DFT results

[DD-r²SCANH with spin-orbit coupling] ilmenite-type MgSnO3 (R-3, #148): DD-r²SCANH Eg(min. direct) − Eg(fundamental) = 0.20 eV
[DD-r²SCANH with spin-orbit coupling] tetragonal AgAl3As2Te2 (P-4m2, #115): DD-r²SCANH Eg(min. direct) − Eg(fundamental) = 0.04 eV
[DD-r²SCANH with spin-orbit coupling] rhombohedral ordered Mg0.5Hg0.5Se0.5S0.5 (R3m, #160): DD-r²SCANH Eg(min. direct) − Eg(fundamental) = 0.00 eV
[DD-r²SCANH] MgS (F-43m): DD-r²SCANH Eg(min. direct) − Eg(fundamental) = 0.00 eV
[DD-r²SCANH with spin-orbit coupling] stannite-type Cu2ZnSiS4: DD-r²SCANH Eg(min. direct) − Eg(fundamental) = 0.00 eV
[DD-r²SCANH with spin-orbit coupling] monoclinic Ba2Si3O8 (P21, #4): DD-r²SCANH Eg(min. direct) − Eg(fundamental) = 0.00 eV
[DD-r²SCANH with spin-orbit coupling] monoclinic SrSnO2 (P21/m, #11): DD-r²SCANH Eg(min. direct) − Eg(fundamental) = 0.33 eV
[DD-r²SCANH with spin-orbit coupling] ZrTi2O6 (P42/mnm): DD-r²SCANH Eg(min. direct) − Eg(fundamental) = 0.09 eV
[DD-r²SCANH with spin-orbit coupling] ilmenite-type MgGeO3 (R-3, #148): DD-r²SCANH Eg(min. direct) − Eg(fundamental) = 0.12 eV
[DD-r²SCANH with spin-orbit coupling] monoclinic SrAlSiN3 (P21, #4): DD-r²SCANH Eg(min. direct) − Eg(fundamental) = 0.12 eV
[DD-r²SCANH with spin-orbit coupling] tetragonal KLi2AsSe4 (I-42m, #121): DD-r²SCANH Eg(min. direct) − Eg(fundamental) = 0.00 eV
[DD-r²SCANH with spin-orbit coupling] monoclinic Ba2MoO3F4 (Cc, #9): DD-r²SCANH Eg(min. direct) − Eg(fundamental) = 0.00 eV